Compound	Symmetry	System	Method	Remark	Result
ordered ZnGeSb0.5As1.5	C2, monoclinic	(30-1) slab	r2SCAN+rVV10	-	surface energy 0.8 J m-2
Sr2Fe2Ge2N	C2/m, monoclinic	-	r2SCAN meta-GGA	-	calculated energy band gap 0.0 eV
rubidium aluminum antimonide Rb6AlSb3	P2_1/m, monoclinic	(10-1) slab	r2SCAN+rVV10	-	surface energy 0.3 J m-2
intermetallic YRh5	P6/mmm, hexagonal	(10-11) slab	r2SCAN meta-GGA	-	surface energy 2.0 J m-2
Co3C	Pnma	-	r2SCAN meta-GGA	-	shear modulus μ 72 GPa; modulus of elasticity 198 GPa
BaCaLaBiO6	Cmme, orthorhombic	without spin polarization	r2SCANh	-	calculated lowest direct bandgap 3.75 eV; density 6.74 g/cm^3
intermetallic MnNi7	Fm-3m, cubic	(111) slab	BEEF-vdW, on RPBE's structures	-	E_ads(O) from BEEF-vdW -0.19 eV
ordered Cd0.75Zn0.25Se	P-43m, cubic	(310) slab	r2SCAN meta-GGA	perhaps lowered by a distortion	surface energy 0.5 J m-2
bismuth titanium niobium oxide BiTiNbO6	P1, triclinic	-	r2SCAN+U	-	first-stage gravimetric O2 release capacity 5.4 %
Tl2Ag2GeTe4	Fmm2	(100) surface	r2SCAN+rVV10	-	surface energy 0.3 J m-2
KTi3NbO9	Pmn21	-	r2SCAN meta-GGA	-	net magnetization 0.0 μB/atom
intermetallic CaTi63	Fmm2, orthorhombic	-	DFT (PBEsol)	-	V/N 17 Å³ per atom
barium yttrium oxide Ba2Y2O5	C2/m, monoclinic	Fe at an interstitial site	r2SCAN meta-GGA	-	effective volume of one added iron atom 58.4 Å3; change in the cell's net magnetic moment due to a single iron interstitial 2 μ_B
Si2(CN2)N2	Aea2, orthorhombic	-	r2SCAN meta-GGA	-	density 2.24 g/cm^3; decomposition energy ΔEd (compound minus competing phases) 84 meV atom⁻¹; cohesive energy 5.92 eV atom⁻¹
indium chromium oxide In3CrO6	R-3, rhombohedral	-	HSE06 hybrid DFT	-	calculated energy band gap 3.0 eV
intermetallic LaPd2Al2	P4/nmm, tetragonal	-	RPBE	−2.09 eV on another face	RPBE adsorption energy of O -2.352 eV